Calculated properties

At the GGA-PBE level, the wurtzite cadmium selenide(11-20) surface (film 6.5 angstroms in thickness) shows an electron affinity of 4.0 eV. As measured, CdSe (P63mc) has an electron affinity of 4.95 eV (approximate value).

At the HSE level, the Li3Cl2I(100) surface (I4/mmm) (film 5.8 angstroms in thickness) (remark: doubtful: the cell's symmetry or starting geometry may have kept it from a lower structure) shows an electron affinity of 1.9 eV.

According to DFT-LDA, a two-dimensional structure of boron nitride (P-6m2) (2 layers thick) (remark: doubtful) has an electron affinity of 1.8 eV. Measurements on BN (cubic, F-43m) find an electron affinity of -0.3 eV.

According to DFT-LDA, the neutral tellurium vacancy (V_Te) (site 6 of 6) in a sheet of BiSb3Te6 (20-atom simulation cell) has an electron affinity of 4.6 eV.

At the GGA-PBE level, the strontium cerate(11-20) surface (P3m1) (film 3.9 angstroms in thickness) shows an electron affinity of 2.6 eV.

At the PW91 level, the TiGeO4(010) surface (Cmmm) (film 9.6 angstroms in thickness) shows an electron affinity of 6.8 eV.

According to HSE, the (10-10) surface of wurtzite InSb (P63mc) (4.0 Å film) has an electron affinity of 3.5 eV. Experimentally, InSb (cubic, F-43m) has an electron affinity of 4.59 eV.

At the SCAN level, the RbAuI3(010) surface (C2/m) (film 11.8 angstroms in thickness) shows an electron affinity of 5.0 eV.

According to HSE06@PBE, the B1 silver bromide(001) surface (film 14.6 angstroms in thickness) has an electron affinity of 4.3 eV. When AgBr (Fm-3m) is measured, the electron affinity is 3.5 eV (p-type).

At the GGA-PBEsol level, the Mg2Ge3O8(100) surface (C2/m) (film 14.6 angstroms in thickness) shows an electron affinity of 2.3 eV.

At the GGA-PBE level, the CdHgSSe(11-20) surface (R3m) (film 8.5 angstroms in thickness) shows an electron affinity of 4.5 eV.

At the HSE level, a two-dimensional structure of Sb2SeTe2 (R3m) (2 layers thick) (remark: doubtful) shows an electron affinity of 4.1 eV.

At the r²SCAN level, the beta-gallium oxide(001) surface (film 22.6 angstroms in thickness) shows an electron affinity of 5.3 eV. In the lab, Ga2O3 (C2/m) shows an electron affinity of 4 eV.

According to DFT-LDA, a two-dimensional structure of boron arsenide (P63/mmc) (1-layer) has an electron affinity of 4.4 eV.

At the DFT-LDA level, the SnSi2Ge3(010) surface (Imm2) (18.2 Å thick hydrogen-passivated film) shows an electron affinity of 3.5 eV.

According to r2SCAN+D3(BJ), the (010) surface of Nb2O5 (Pmmn) (12.9 Å film) has an electron affinity of 4.3 eV. Experimentally, Nb2O5 (phase not stated) has an electron affinity of 4.33 eV.